{"formula": "amorphous SiO2 slab with 4.1 Si-bound CH3 groups per nm² of surface", "case": "etch step (*O)3Si(CH3) + HCl(g) → (*O)2SiCl(CH3) + *OH (HCl breaking the Si-O back bond), Si site, reactant r(Si-O) = 1.61, 1.64, 1.66 Å and r(Si-C) = 1.84 Å, rupture of the 1.66 Å bond, A_cell = 1.45 nm²", "xc": "r2SCAN+rVV10", "remark": "may include the release of crowding strain; one patch of a glass that a learned potential made; one site of one small amorphous model", "change in the cell's outward dipole (with the products adsorbed, from the surface before the step) [e Å]": -0.12}
{"formula": "(2×1) Si(100) with one fluorine atom chemisorbed on each atom of the surface dimers", "case": "etch step (*Ge)(*Si)(*SiF)SiF + HF(g) → (*Ge)(*SiF)SiF2 + *SiH (HF breaking the Si-Si back bond; Ge in place of one of the site's Si neighbours), 1.18 nm² slab model", "xc": "r2SCAN+rVV10", "change in the cell's outward dipole (at the transition state, from the surface before the step) [e Å]": 0.05, "Hirshfeld charge of the reacting F atom (at the transition state) [e]": -0.06, "Hirshfeld charge of the reacting H atom (at the transition state) [e]": 0.10, "change in the cell's outward dipole (with the products adsorbed, from the surface before the step) [e Å]": -0.02}
{"formula": "β-Si3N4(0001) with F and NH coverages of 6.0 and 6.0 nm⁻²", "case": "etch step (*N)2(*NH)SiF + HF(g) + NH3(g) → (*N)2SiF2···*NH2 + NH3(g) (HF adding across the Si-N back bond (to *NH), with NH3 as the proton's relay), 1.50 nm² slab model", "xc": "r2SCAN+rVV10", "change in the cell's outward dipole (after the step, with any gaseous product gone, from the surface before the step) [e Å]": -0.17}
{"formula": "(2×1) Ge(100) with one bromine atom chemisorbed on each atom of the surface dimers", "case": "etch step (*Ge)2GeBr2 + HBr(g) → (*Ge)GeBr3 + *GeH (HBr breaking the Ge-Ge back bond; once the site has reacted with 1 Br2), 1.28 nm² slab model", "xc": "r2SCAN+rVV10", "remark": "includes the strain of a crowded layer; one ligand starts as a bridge to another atom; other bonds change too", "change in the cell's outward dipole (at the transition state, from the surface before the step) [e Å]": 0.01, "Hirshfeld charge of the reacting Br atom (at the transition state) [e]": -0.03, "Hirshfeld charge of the reacting H atom (at the transition state) [e]": -0.03}
{"formula": "AlN(10-10) with each surface Al terminated by one F and each surface N by one H", "case": "etch step *AlF + *N + HF(g) + HF(g) → *AlF-F + *N-H + HF(g) (HF splitting its H-F bond over AlF and N, with a second HF as the proton's relay), 0.93 nm² slab model", "xc": "r2SCAN+rVV10", "change in the cell's outward dipole (after the step, with any gaseous product gone, from the surface before the step) [e Å]": 0.02}
{"formula": "(100) surface of Si0.5Ge0.5 in the 2×1 reconstruction with one Cl at each end of every dimer", "case": "etch step (*Ge)SiCl3 → *GeCl + SiCl2(g) (SiCl2 leaving; once the site has reacted with 2 HCl), Si site with initial bond lengths Si–Cl 2.03, 2.03, 2.04 Å and Si–Ge 2.43 Å, 2.03 and 2.43 Å bonds cleaved, 1.22 nm² cell", "xc": "r2SCAN+rVV10", "remark": "includes the strain of a crowded layer; may include the relief of strain in an etched pit; one random arrangement of the alloy", "change in the cell's outward dipole (after the step, with any gaseous product gone, from the surface before the step) [e Å]": -0.06}